* monoclinic hafnium dioxide, complex of Si substituting for Hf and a Cu interstitial defect (Si_{Hf}–Cuᵢ), in the q = +3 charge state: DFT (r2SCAN) (remark: such values missed their lab check) initial-state O 1s BE shift vs. the perfect crystal (avg. of 2 atoms, 1.3 Å from defect center) 2.34 eV, initial-state chemical shift of the oxygen 1s binding energy for one atom 2.2 Å from the centre of the defect, referenced to the perfect lattice 0.14 eV, initial-state chemical shift of the oxygen 1s binding energy for one atom 2.5 Å from the centre of the defect, referenced to the perfect lattice 1.03 eV, initial-state chemical shift of the oxygen 1s binding energy for one atom 2.6 Å from the centre of the defect, referenced to the perfect lattice 1.22 eV, initial-state chemical shift of the oxygen 1s binding energy for one atom 2.7 Å from the centre of the defect, referenced to the perfect lattice 0.99 eV, initial-state O 1s ΔBE referenced to the defect-free host (1 atom, distance to defect center 2.9 Å, algebraic minimum over 2 nonequivalent sites at that distance) 1.88 eV
* monoclinic ZrO2 (P21/c), F on O's site next to La on Zr's site, charge 0, on the O site with 3 Zr at 2.05 to 2.16 Å: DFT (r2SCAN) (remark: such values missed their lab check) initial-state chemical shift of the oxygen 1s binding energy for one atom 3.3 Å from the centre of the defect, referenced to the perfect lattice -0.25 eV, initial-state chemical shift of the oxygen 1s binding energy for one atom 3.5 Å from the centre of the defect, referenced to the perfect lattice -0.15 eV, initial-state chemical shift of the oxygen 1s binding energy for one atom 3.6 Å from the centre of the defect, referenced to the perfect lattice 0.06 eV, initial-state O 1s BE shift vs. the perfect crystal (avg. of 2 atoms, 3.7 Å from defect center) 0.02 eV, initial-state chemical shift of the oxygen 1s binding energy for one atom 3.8 Å from the centre of the defect, referenced to the perfect lattice 0.08 eV, initial-state chemical shift of the oxygen 1s binding energy for one atom 4.7 Å from the centre of the defect, referenced to the perfect lattice 0.19 eV